Calculated properties

* oxygen adatom on oxygen-precovered iridium (211) (5.5 × 10¹⁴ preadsorbed atoms/cm²), supercell area of 1.82 nm²: rev-vdW-DF2 (remark: the search may have missed a lower arrangement of the layer) nearest-neighbour O_ads–Ir_surf distance 1.93 Å